Calculated properties

| Formula | Space group | System | Method | Electron affinity [eV] |
|---|---|---|---|---|
| PbVAsO6 | P312 | (11-20) surface, 10.0 Å film | DFT-LDA | 5.8 |